MACE-MPA-0 (machine-learned potential) run on Sr5BaO6 [C2/m, monoclinic] finished: lowest optical-branch frequency at the BZ center (negative for an imaginary mode) = 86.60 1/cm